- BaPbTi2O6 [Amm2, orthorhombic]: HSE06 hybrid DFT formation energy from the elements -2.80 eV atom⁻¹
- Eu3Pb7 [Cmmm]: r2SCAN meta-GGA formation energy from the elements -0.51 eV atom⁻¹